{"formula": "Bi3Sb5O4S8", "sg": "Imm2, #44", "xc": "rev-vdW-DF2", "remark": "doubtful: the gap is so narrow that the bands may be inverted", "hole eff. mass (directional harmonic avg.) [m_e]": 0.137}